Simulation summary

| Compound | Space group | System | Method | Remark | Result |
|---|---|---|---|---|---|
| combined attack of H3PO4 and H3O⁺ on Si(OH)2F-OH with Si–O bond breaking in aqueous medium | - | 3 extra explicit H2O, [preassociated etchant] = 1 M, associative mechanism | r2SCAN-D4/SMD//B3LYP-D4 | this method missed its lab check | Gibbs free energy of the reactant complex relative to the separated reactants at 25 °C 17.2 kJ/mol; G_rel of the 1st TS (forming Si–O bond, 25 °C, zero at separated reactants) 46.7 kJ/mol; ΔG for forming the first intermediate, an adduct, from the separate reactants at 25 °C 29.5 kJ/mol; Gibbs energy ΔG of transition state 2 (transfer of hydrogen) relative to the infinitely separated reactants at 25 °C 37.2 kJ/mol; free energy of intermediate 2 (an adduct) with respect to the isolated reactants at 25 °C 29.5 kJ/mol; G(INT3, adduct) − G(separated reactants) at 25 °C 25.5 kJ/mol |
| pristine hexagonal La2O3(0001) | - | C atom (bonded to H and 2 C; one of 3 alike) of intact adsorbed aniline, areal coverage of 0.83 per square nanometer | r2SCAN ΔSCF on r2SCAN+rVV10 geometries | not checked against measurements; a little less sure, as it converged slowly | C 1s core-level shift (CLS) vs. C bonded to H and 2 C in gas-phase aniline, averaged over 3 such atoms -0.33 eV; final-state (screening) part of the C 1s shift (relative to C bonded to H and 2 C in gaseous aniline, a mean over 3 such atoms) -1.22 eV |
| a free-standing (011) film of 12 cation layers cut from polar orthorhombic (Pca21) Hf0.5Zr0.5O2 | - | polar axis c, Hf and Zr in alternate planes, with 3 H2O taken up on each face and 1 × (H⁺ taken off on the positive face and H⁺ added on the negative face) per 37 Å² cell | PBEsol on r2SCAN+rVV10 geometries | not checked against measurements; some molecules are loosely bound and turn easily; sensitive to the arrangement of H | vacuum-level shift on going from the negatively to the positively polarised face -0.55 eV |
| one N atom replacing one O atom in amorphous In-Ga-Zn oxide (In:Ga:Zn atomic ratio 5:1:3) | - | mean of the values at the individual sites | DD-PBE0 | a learned potential made the glass; not checked against measurements, and a related check on crystals missed; a single hole may be bound too weakly | effective correlation energy U_eff -0.02 eV |
| vacant In site near the interface of HfO2 with In-terminated InAs(001) | - | 6.7 Å into the InAs from interface 2, the lower cation-terminated (001) face of InAs against HfO2, at a site bonded to 4 As | HSE06 | one site in one model; one charge is only metastable; the defect moves or rebonds away from this site; this method missed its lab check; includes rebonding | vertical charge transition level above the InAs VBM (charge +2 → +1) 0.83 eV; lattice relaxation energy following the vertical +2 → +1 transition 1.14 eV; mass-weighted displacement ΔQ between charge states +2 and +1 34.0 amu^½ Å |
| C(100)-(2×1):F diamond, singly F-terminated dimer atoms | - | etch step (*C)2(*CF)CF + H(g) → (*C)(*CF)CHF + *C• (H• breaking the C-C back bond), simulation cell with a 1.01 nm² cross-section parallel to the surface | r2SCAN+rVV10 | not checked against measurements | pre-reaction adsorption energy, negative for a bound state -0.04 eV; reaction energy referenced to the separated reactants 1.19 eV |
| alpha-quartz SiO2 | P3221 | Al on Si's site next to Hf on Si's site, charge 0, spin 1/2, about C1 symmetry | r2SCAN on HSE06 geometries | HSE06, which gave the structure, may spread the hole too far | total spin-up minus spin-down population of the Al atoms -0.01 electrons; total spin-up minus spin-down population of the Hf atoms -0.01 electrons; total spin-up minus spin-down population of the O atoms 1.02 electrons; total spin-up minus spin-down population of the Si atoms 0.00 electrons |
| HfSiO4 in the amorphous state | - | reaction Si-O + HBr → Si-Br + H-O of one molecule with one Si-O bond, scission of a representative 1.62 Å bond, with 4 O around the attacked silicon and 2 Si subtending 138° at the leaving oxygen | r2SCAN+rVV10 | this method missed its lab check on reaction energies; a learned potential made the glass; other bonds change too; the search is unsure in glasses with a metal | reaction free energy (25 °C, 1 bar of each gas) 1.30 eV; reaction free energy (400 °C, 1 bar of each gas) 1.90 eV; reaction free energy (900 °C, 1 bar of each gas) 2.66 eV |
| amorphous indium gallium zinc oxide with an atomic ratio of In:Ga:Zn = 1:3:6 | - | Zn atom (bonded to 4 O; 3.09 Å from the defect) at interstitial H (charge +1; as a hydroxyl; nearest metals Zn at 2.4 Å, Zn at 2.4 Å, Zn at 2.5 Å, In at 2.8 Å and Ga at 2.8 Å) | HSE06 on r2SCAN geometries | such values missed their lab check; a learned potential made the glass; includes a lasting rearrangement of the glass | ⁶⁷Zn quadrupole coupling C_Q (eQV_zz/h) -17.2 MHz |
| 5-fold site on the ScF3(100) surface | - | ligand transfer F* + TiCl4 → Cl* + TiFCl3, which hands Cl to a top Sc atom (originally bonded to 5 F; already with 1 Cl in place of as many F), simulation cell with a 1.62 nm² cross-section parallel to the surface | rev-vdW-DF2//r2SCAN+rVV10 | r2SCAN+rVV10 missed its lab check on barriers; a higher saddle may lie on the way; a lower path may exist; other bonds change too; the products lie above the transition state; the saddle covers only part of the step | reaction barrier with respect to the adsorbed reactant 0.10 eV; transition state energy with respect to the separated reactants -0.82 eV; overall barrier height with desorption, max(E_j − E_i) for state j after state i 1.24 eV |
| reaction AlH3(N(CH3)3)* → AlH2(N(CH3)3)* + H* on Al/Sc-terminated Al3Sc(111) precovered with 3.4 N(CH3)2 per nm² | - | 1.16 nm² of surface per periodic cell | RPBE//rev-vdW-DF2 | the layer rearranges into a higher form than its reference, and a lower one may exist; an adsorbed state may be short-lived; the reactant is unbound in this method, so this means little | forward barrier E_a,fwd, referenced to the adsorbed reactant 0.14 eV |
| polar orthorhombic (Pca21) Hf0.5Zr0.5O2 with Lu on 6.25% of the cation sites and compensating vacancies on 1.56% of the O sites | - | (111) film at +2% biaxial strain, one quasi-random Hf15Zr15Lu2O63 cell, lowest unconstrained path found for polarization reversal in 32 formula units | PBEsol | not checked against measurements | ferroelectric switching energy barrier 21.0 meV per formula unit |
| Mg-substituted Pbca Hf0.25Zr0.75O2 (antipolar orthorhombic), Mg/(all cations) = 6.25%, compensating O vacancy site fraction = 3.12% | - | zero pressure, one Zr23Hf7Mg2O62 SQS | HSE06 on r2SCAN+rVV10 geometries | not checked against measurements | calculated band gap (counting any defect levels) 5.3 eV |
| amorphous In-Ga-Zn oxide (In:Ga:Zn = 5:1:6) | - | O atom (bonded to 2 In and 3 Zn at 1.98 to 2.38 Å), defect-free, quenched sample 6 | LAK on r2SCAN geometries | such values missed their lab check; a learned potential made the glass | ¹⁷O C_Q 2.50 MHz |
| initially clean ZrN(100) with 4.8 nm⁻² of N replaced, each by 3 F | - | removal of one surface atom as ZrF(g), simulation cell with a 0.84 nm² cross-section parallel to the surface | RPBE//r2SCAN+rVV10 | not checked against measurements; a rebuilt layer, which a real surface needn't reach; an upper bound; its electronic state is in doubt | minimum removal energy over the sites sampled, any ligands coming from the surface 3.88 eV |
| a shorted capacitor of tetragonal (P4mm) BaTiO3 (001) on SrO-ended SrRuO3(001) and under Ag(001) | - | 17 cation planes thick, ending in TiO2, cubic perovskite SrRuO3 and fcc Ag strained to fit the film, abrupt single-domain model, polarized away from the top interface, reached by spontaneous reversal from the opposite polarity | LDA on r2SCAN+rVV10 geometries | the same calculation in HSE06 missed its lab check; sensitive to spin; carriers spilled into the film in r2SCAN+rVV10, so barriers and fields reflect a pinned band edge, not the interface | φ_Bn at the interface where P points from the electrode into the film -0.07 eV; electron barrier height for polarization directed toward the interface 0.00 eV; hole barrier height for polarization directed away from the interface 1.85 eV; p-type Schottky barrier with polarisation pointing towards the interface 1.78 eV |